| crystal | space group | system | functional | result |
|---|---|---|---|---|
| TiMn6Ge6 | P6/mmm | - | r²SCAN | shear modulus of elasticity 99 GPa; Young's modulus E 240 GPa |
| IrPt3Sn4 | P-3m1 | (10-11) surface | r²SCAN | work function Φ 4.50 eV |
| N2OSr4 | P2/m, no. 10 | - | r²SCAN | formation energy per atom -1.22 eV/atom |
| C2CoU | P4/nmm, no. 129 | - | r²SCAN | formation energy per atom -0.17 eV/atom |